Simulation summary

Q: What does PBEsol give for a neutral Ti vacancy in TiRh2Si [I4/mmm] (32-atom cell, from the pure elements)?
A: The formation energy is 2.54 eV.

Q: What does PBEsol give for a neutral O vacancy (3-fold site) in BiVO4 [Pnna] (48-atom cell, from the pure elements)?
A: The formation energy is 3.53 eV.

Task: estimate the PET-OMat-S (machine-learned potential) result for the neutral point defect V(Co) in Ti4CoPd [#123] (24-atom simulation cell, with respect to the elemental phases).
Answer: formation energy 1.67 eV

Task: estimate the r2SCAN+D3(BJ) result for the neutral point defect In(Al) (site 1 of 2) in In4GaAl3Sb8 [#42] (32-atom simulation cell, with respect to the elemental phases) (remark: doubtful: it includes the strain energy of another functional's geometry).
Answer: formation energy -0.04 eV

Q: What does r2SCAN+SOC give for the neutral point defect Al(Au) (4-fold site) in LaAu4ZnAl2 [#166] (32-atom simulation cell, with respect to the elemental phases)?
A: The formation energy is 0.84 eV.

Q: What does r2SCAN give for the neutral point defect O(i) in Rb4CuSi2O7 [#2] (28-atom simulation cell, with respect to the elemental phases)?
A: The formation energy is 0.91 eV.

Task: estimate the HSE06 result for the neutral point defect V(Y) in YHfPt6 [#123] (32-atom simulation cell, with respect to the elemental phases) (remark: doubtful: it includes the strain energy of another functional's geometry).
Answer: formation energy 6.21 eV

Task: estimate the PET-OMat-S (machine-learned potential) result for the neutral point defect As(In) (site 2 of 3) in In6N5As [#157] (36-atom simulation cell, with respect to the elemental phases).
Answer: formation energy 1.42 eV

Task: estimate the PET-OMAD-S (machine-learned potential) result for the neutral point defect V(Te) (site 3 of 3) in Ag2AlTe3 [#9] (36-atom simulation cell, with respect to the elemental phases).
Answer: formation energy 1.09 eV

Task: estimate the LDA result for the neutral point defect Sn(Ni) in L12 Ni3Sn [#221] (Sn-rich case, periodic cell with 32 atoms) (remark: doubtful: it includes the strain energy of another functional's geometry).
Answer: formation energy 1.27 eV

Task: estimate the r2SCAN result for a neutral Al-on-N antisite in Y9Al3N2 [P-3m1] (28-atom cell, from the pure elements).
Answer: formation energy 7.59 eV

Q: What does PBEsol give for the neutral point defect V(Ca) (next to 12 Ca) in Ca4La [#166] (Ca-rich case, periodic cell with 35 atoms)?
A: The formation energy is 1.08 eV.

Q: What does vdW-DF-C09 give for the neutral point defect V(Se) (site 2 of 2) in TiPt2S2Se4 [#164] (36-atom simulation cell, with respect to the elemental phases) (remark: doubtful: it includes the strain energy of another functional's geometry)?
A: The formation energy is 2.21 eV.

Q: What does SCAN+rVV10 give for the neutral point defect V(Ta) in tantala (Ta2O5) [#63] (O-rich case, periodic cell with 42 atoms) (remark: doubtful: it includes the strain energy of another functional's geometry)?
A: The formation energy is 4.67 eV.

Q: What does PBEsol give for the neutral point defect V(Ca) (next to 1 Ca, 3 La and 12 Ni) in Ca3LaNi8 [#160] (36-atom simulation cell, with respect to the elemental phases)?
A: The formation energy is 0.63 eV.

Task: estimate the PBEsol result for a neutral Pd-on-V antisite (next to 8 Pd and 4 V) in V3Pd5 [Cmmm] (32-atom cell, V-rich).
Answer: formation energy 0.26 eV

Task: estimate the LDA result for the neutral point defect V(Ga) (site 3 of 3) in InGaPAs [#6] (24-atom simulation cell, with respect to the elemental phases) (remark: doubtful: it includes the strain energy of another functional's geometry).
Answer: formation energy 3.84 eV

Q: What does HSE06 give for the neutral point defect V(Te) (site 2 of 5) in CdHgZn3Te5 [#8] (30-atom simulation cell, with respect to the elemental phases) (remark: doubtful: the cell, or its vacuum, may be too small for this result)?
A: The formation energy is 2.05 eV.

Q: What does rVV10 give for the neutral point defect V(Ca) in perovskite cesium calcium hydride (40-atom simulation cell, with respect to the elemental phases) (remark: doubtful: it includes the strain energy of another functional's geometry)?
A: The formation energy is 7.29 eV.

Q: What does PBEsol give for a neutral Ne interstitial in AgAl [P21/m] (32-atom cell, Ag-rich)?
A: The formation energy is 4.21 eV.

Task: estimate the PET-OMAD-S (machine-learned potential) result for a neutral Zn vacancy (next to 6 Hf, 1 In and 4 Zn) in Hf2Zn3In [Fmmm] (36-atom cell, from the pure elements).
Answer: formation energy 1.59 eV

Q: What does r2SCAN+SOC give for the neutral point defect Ge(Mg) in MgLaRu2Ge2 [#99] (24-atom simulation cell, with respect to the elemental phases) (remark: doubtful: it includes the strain energy of another functional's geometry)?
A: The formation energy is 0.96 eV.

Task: estimate the HSE06 result for the neutral point defect V(Ti) in Ti2TaGe2 [#127] (30-atom simulation cell, with respect to the elemental phases) (remark: doubtful: it includes the strain energy of another functional's geometry).
Answer: formation energy 3.48 eV

Task: estimate the r2SCAN+rVV10 result for the neutral point defect V(Hf) (site 2 of 2) in Hf3ZrO8 [#12] (36-atom simulation cell, with respect to the elemental phases) (remark: doubtful: it includes the strain energy of another functional's geometry).
Answer: formation energy 18.70 eV